First-principles data

According to a learned potential, quasi-harmonic to first order, on a structure that the potential relaxed and DFT didn't, nickel manganese nitride (NiMn5N5) (P4/mmm) has a thermal expansion along c at 300 K by a learned potential of 9.0 10⁻⁶/K.
According to a learned potential, quasi-harmonic to first order, on a structure that the potential relaxed and DFT didn't, BaLa2ZnO5 (I4/mcm) has a thermal expansion along c at 300 K by a learned potential of 7.5 10⁻⁶/K.
At the a learned potential, quasi-harmonic to first order, on a structure that the potential relaxed and DFT didn't level, LiNd4Ga6Al6 intermetallic (Im-3m) shows a thermal expansion along c at 300 K by a learned potential of 15.4 10⁻⁶/K.
At the a learned potential, quasi-harmonic to first order, on a structure that the potential relaxed and DFT didn't level, LiNiAsO4 (Imma) shows a thermal expansion along c at 300 K by a learned potential of 6.0 10⁻⁶/K.
At the a learned potential, quasi-harmonic to first order, on a structure that the potential relaxed and DFT didn't level, CoPdAl2 intermetallic (Fm-3m) shows a thermal expansion along c at 300 K by a learned potential of 11.6 10⁻⁶/K.
According to a learned potential, quasi-harmonic to first order, on a structure that the potential relaxed and DFT didn't, Ti2O3 (R-3c) has a thermal expansion along c at 300 K by a learned potential of 12.6 10⁻⁶/K. Measurements on it find a linear thermal expansion coefficient of 26 10⁻⁶/K (along c, 283 to 333 K).
At the a learned potential, quasi-harmonic to first order, on a structure that the potential relaxed and DFT didn't level, chromium technetium carbide (Cr3Tc2C4) (R3m) shows a thermal expansion along c at 300 K by a learned potential of 4.4 10⁻⁶/K.
According to a learned potential, quasi-harmonic to first order, on a structure that the potential relaxed and DFT didn't, sodium bismuth nickel oxide (NaBiNiO4) (Pmc21) has a thermal expansion along c at 300 K by a learned potential of 15.3 10⁻⁶/K.
At the a learned potential, quasi-harmonic to first order, on a structure that the potential relaxed and DFT didn't level, YPtAsO6 (P312) shows a thermal expansion along c at 300 K by a learned potential of 4.0 10⁻⁶/K.
At the a learned potential, quasi-harmonic to first order, on a structure that the potential relaxed and DFT didn't level, MgMnNi4SnGe (F-43m) shows a thermal expansion along c at 300 K by a learned potential of 16.4 10⁻⁶/K.
According to a learned potential, quasi-harmonic to first order, on a structure that the potential relaxed and DFT didn't, Ca2Tm6CP6 (Fm-3m) has a thermal expansion along c at 300 K by a learned potential of 8.8 10⁻⁶/K.
According to a learned potential, quasi-harmonic to first order, on a structure that the potential relaxed and DFT didn't, MnCoAs (F-43m) has a thermal expansion along c at 300 K by a learned potential of 12.1 10⁻⁶/K.
According to a learned potential, quasi-harmonic to first order, on a structure that the potential relaxed and DFT didn't, CdAl6SiSb8 (P-42m) has a thermal expansion along c at 300 K by a learned potential of 4.7 10⁻⁶/K.
According to a learned potential, quasi-harmonic to first order, on a structure that the potential relaxed and DFT didn't, promethium palladium arsenide (PmPd7As2) (Fm-3m) has a thermal expansion along c at 300 K by a learned potential of 14.9 10⁻⁶/K.
According to a learned potential, quasi-harmonic to first order, on a structure that the potential relaxed and DFT didn't, lanthanum silver antimonide (La3Ag3Sb4) (I-43d) has a thermal expansion along c at 300 K by a learned potential of 12.5 10⁻⁶/K.
At the a learned potential, quasi-harmonic to first order, on a structure that the potential relaxed and DFT didn't level, MgAl38SiSb40 (P-42m) shows a thermal expansion along c at 300 K by a learned potential of 3.4 10⁻⁶/K.
At the a learned potential, quasi-harmonic to first order, on a structure that the potential relaxed and DFT didn't level, yttrium cobalt carbide (YCoC) (P42/mmc) shows a thermal expansion along c at 300 K by a learned potential of 10.9 10⁻⁶/K.
According to a learned potential, quasi-harmonic to first order, on a structure that the potential relaxed and DFT didn't, YGeSbO6 (P312) has a thermal expansion along c at 300 K by a learned potential of 4.9 10⁻⁶/K.
According to a learned potential, quasi-harmonic to first order, on a structure that the potential relaxed and DFT didn't, Al4B6O15 (R3) has a thermal expansion along c at 300 K by a learned potential of 0.0 10⁻⁶/K.
According to a learned potential, quasi-harmonic to first order, on a structure that the potential relaxed and DFT didn't, La3Co8 (Im-3m) has a thermal expansion along c at 300 K by a learned potential of 13.7 10⁻⁶/K.
At the a learned potential, quasi-harmonic to first order, on a structure that the potential relaxed and DFT didn't level, YSnSbO6 (P312) shows a thermal expansion along c at 300 K by a learned potential of 5.8 10⁻⁶/K.